DFT results

| Formula | Symmetry | Case | Method | Density of states N(E) averaged over approximately EF ± 0.4 eV [states/eV per atom] |
|---|---|---|---|---|
| SnGe | P3m1 | Bi_Sn (site 3 of 4), with 25% bismuth | revPBE+D3(BJ) | 0.317 |